First-principles data

ScTi2PtN (I4/mcm), neutral N vacancy / r2SCAN / total magnetic moment change ΔM upon vacancy formation: 0.00 μ_B
NiZn4 (No. 87) / r2SCAN / formation energy per atom: -0.14 eV atom⁻¹
Fe3CoAl4 (P4/mmm), (104) surface / RPBE / O adsorption energy (RPBE): -1.107 eV
La5PtSe4 (No. 139) / HSE06 / density ρ: 7.12 g/cm3 / formation energy ΔEcp relative to the most competing phases: 29 meV per atom